Calculated properties

PBEsol predicts that MnCo3Al2 (space group P-3m1) (-1.5% uniaxial strain along [0001]) has a ⟨ε⊥⟩ of 0.292 %.

r2SCAN gives Mg1 Mo1 Zr2 (space group No. 123) (+0.75% uniaxial deformation along [001]) a ⟨ε⊥⟩ of -0.182 %.

r2SCAN predicts that AgCu (space group R-3m) (-1.5% uniaxial strain along [0001]) has a ⟨ε⊥⟩ of 0.465 %.

HSE06 predicts that Ag1 Ca1 F1 Te1 (space group No. 129) (-1% uniaxial deformation along [001]) has a ⟨ε⊥⟩ of 0.308 %.

r2SCAN gives Ta2Co (space group I4/mcm) (-1.5% uniaxial strain along [110]) a ⟨ε⊥⟩ of 0.589 %.

r2SCAN predicts that Pd8 Te1 (space group No. 139) (+0.75% uniaxial deformation along [110]) has a ⟨ε⊥⟩ of -0.357 %.

r2SCAN gives Ba1 Ca3 Cu2 Rh6 (space group No. 160) (-3.6% uniaxial deformation along [0001]) a ⟨ε⊥⟩ of 0.999 %.

r²SCAN+rVV10 gives Bi4 S1 Se1 Te4 (space group No. 160) (-1% uniaxial deformation along [11-20]) a ⟨ε⊥⟩ of 0.341 %.

PBEsol gives Lu1 Ni5 (space group No. 191) (+1% uniaxial deformation along [0001]) a ⟨ε⊥⟩ of -0.252 %.

r2SCAN predicts that ScAl6GaN8 (space group P3m1) (+3.6% uniaxial strain along [0001]) has a ⟨ε⊥⟩ of -0.686 %.

HSE06 gives RbCuMnTe2 (space group I-4m2) (-2.4% uniaxial strain along [001]) a ⟨ε⊥⟩ of 0.526 %.

HSE06 predicts that Hg2 Mg1 Te4 Zn1 (space group No. 115) (-1% uniaxial deformation along [001]) has a ⟨ε⊥⟩ of 0.385 %.

r2SCAN gives As1 In6 P3 Sb2 (space group No. 156) (+1% uniaxial deformation along [0001]) a ⟨ε⊥⟩ of -0.226 %.

r2SCAN predicts that 4H hexagonal Ag (+2% uniaxial deformation along [11-20]) has a ⟨ε⊥⟩ of -0.782 %.

PBEsol gives PtNi7 (space group P-6m2) (+0.5% uniaxial strain along [11-20]) a ⟨ε⊥⟩ of -0.156 %.

r2SCAN gives Ga1 In7 Sb8 (space group No. 115) (-0.8% uniaxial deformation along [110]) a ⟨ε⊥⟩ of 0.300 %.